Computed values

compound; space group; method; mean separation ⟨d⟩ between vanadium and its 5 closest neighbors [Å]
monoclinic O5VW; C2/c, monoclinic; r²SCAN; 2.048